First-principles data

According to optB88-vdW//r2SCAN+rVV10, the reaction O-H* + Ru(tmm)(CO)3 → O-Ru(CO)3(tmm·H)* (Ru(tmm)(CO)3 = tricarbonyl(trimethylenemethane)ruthenium) at a full inhibitor layer of (dimethylamino)trimethylsilane (bound by SiMe3(NMe2) + H* → SiC3H9* + C2H7N; 2.0 per nm²), less one molecule per cell, on β-Si3N4(0001) with 6.0 OH and 6.0 NH per nm² (1.50 nm² cell) (remark: not checked against measurements; the slab has a lower form) has an ETS relative to the separated reactants of 0.49 eV, an activation barrier relative to the adsorbed state of 1.34 eV, a ΔETS = ETS(with inhibitor) − ETS(without inhibitor), best site on each surface of -0.19 eV and a ΔE, separated reactants → adsorbed products of -0.81 eV. At the r2SCAN+rVV10 level, the reaction [C4H11O3P]* + Mo(PhEt)2 → [C4H11O3P]Mo(PhEt)* + PhEt (Mo(PhEt)2 = bis(ethylbenzene)molybdenum) at a full inhibitor layer of butylphosphonic acid (bound by BuPO3H2 → PC4H10O3* + ½ H2; 5.4 per nm²) on bare W(110) (1.48 nm² cell) (remark: not checked against measurements; from a constrained structure, not a true saddle) shows an ETS relative to the separated reactants of 6.28 eV and an activation barrier relative to the adsorbed state of 6.92 eV. According to r2SCAN+rVV10, the reaction [C4H9O3P]H* + HfCl4 → [C4H9O3P]HfCl3* + HCl at a full inhibitor layer of butylphosphonic acid (bound by BuPO3H2 → PC4H10O3* + ½ H2; 5.9 per nm²), less one molecule per cell, on clean (110) facet of Mo (1.54 nm² supercell) (remark: not checked against measurements; a higher saddle may lie on the way; a lower path may exist; the reference layer relaxed to a lower form) has an ETS relative to the separated reactants of 1.89 eV and an activation barrier relative to the adsorbed state of 2.29 eV. At the r2SCAN+rVV10 level, the reaction O-H* + Ru(EtCp)(dmpd) → O-Ru(EtCp)* + Hdmpd (Ru(EtCp)(dmpd) = (2,4-dimethylpentadienyl)(ethylcyclopentadienyl)ruthenium) at a full inhibitor layer of bis(dimethylamino)dimethylsilane (bound by SiMe2(NMe2)2 + H* → SiC4H12N* + C2H7N; 2.1 per nm²) on amorphous SiO2 with 4.1 OH per nm² (1.45 nm² cell) (remark: not checked against measurements; one patch of a glass that a learned potential made; the slab has a lower form) shows an ETS relative to the separated reactants of 0.43 eV, an activation barrier relative to the adsorbed state of 1.24 eV, a ΔETS = ETS(with inhibitor) − ETS(without inhibitor), best site on each surface of 0.99 eV, a ΔE, separated reactants → adsorbed products of 0.14 eV and a reaction energy from the separated reactants to the separated products of 1.71 eV. At the r2SCAN+rVV10 level, the reaction Hf(OtBu)4 → Hf(OtBu)3* + OtBu* (Hf(OtBu)4 = tetrakis(tert-butoxo)hafnium) at a full inhibitor layer of pyridine (bound by pyridine → C5H4N* + ½ H2; 4.7 per nm²), less one molecule per cell, on clean (111) facet of Cu (1.48 nm² supercell) (remark: not checked against measurements; a surface atom is drawn up, over an unknown barrier; from a constrained structure, not a true saddle) shows an ETS relative to the separated reactants of 2.70 eV, an activation barrier relative to the adsorbed state of 3.67 eV and a ΔETS = ETS(with inhibitor) − ETS(without inhibitor), best site on each surface of 3.73 eV. At the rev-vdW-DF2//r2SCAN+rVV10 level, the reaction O-H* + HfCpCl3 → O-HfCl3* + CpH (HfCpCl3 = trichloro(cyclopentadienyl)hafnium) at a full inhibitor layer of bis(dimethylamino)dimethylsilane (bound by SiMe2(NMe2)2 + H* → SiC4H12N* + C2H7N; 1.7 per nm²) on amorphous HfO2 with 6.7 OH/nm² (1.19 nm² supercell) (remark: not checked against measurements; one patch of a glass that a learned potential made) shows an ETS relative to the separated reactants of 0.93 eV, an activation barrier relative to the adsorbed state of 1.42 eV, a ΔETS = ETS(with inhibitor) − ETS(without inhibitor), best site on each surface of 1.84 eV, a ΔE, separated reactants → adsorbed products of -0.58 eV and a reaction energy from the separated reactants to the separated products of -0.09 eV. According to r2SCAN on r2SCAN+rVV10 geometries, the reaction Al-O + H2O → Al-OH + H-O of one molecule with one Al-O bond in a-Al2O3 (for one representative 1.78 Å Al–O bond, attacked Al coordinated by 5 O, leaving O by 3 Al, at 129° and 136° to the breaking bond) (remark: barely checked against measurements; a learned potential made the glass; other bonds change too; probably about 0.2 eV too low, to judge by coupled cluster on molecules; the search is unsure in glasses with a metal; the attacked bond doesn't fully break; a higher saddle may lie on the way) has a barrier height ΔE‡ relative to the infinitely separated molecule and glass of 1.82 eV. At the optB88-vdW//r2SCAN+rVV10 level, the reaction Ru(dmbd)(CO)3 → Ru(dmbd)(CO)2* + CO* (Ru(dmbd)(CO)3 = tricarbonyl(2,3-dimethylbutadiene)ruthenium) at a full inhibitor layer of aniline (bound by aniline → C6H6N* + ½ H2; 1.9 per nm²) on clean (0001) facet of Ru (1.57 nm² supercell) (remark: not checked against measurements; the top may be a constrained point on the way into the layer) shows an ETS relative to the separated reactants of -0.53 eV. According to r2SCAN+rVV10, the reaction RuO4 → RuO3* + O* at a full inhibitor layer of ethanethiol (bound by EtSH → C2H5S* + ½ H2; 5.0 per nm²), less one molecule per cell, on bare TiN(100) (1.78 nm² cell) (remark: not checked against measurements; its electronic state is in doubt; other bonds change too; the inhibitors move aside, over an unknown barrier) has an ETS relative to the separated reactants of -5.65 eV, an activation barrier relative to the adsorbed state of 1.14 eV, a ΔETS = ETS(with inhibitor) − ETS(without inhibitor), best site on each surface of 1.34 eV and a ΔE, separated reactants → adsorbed products of -5.90 eV.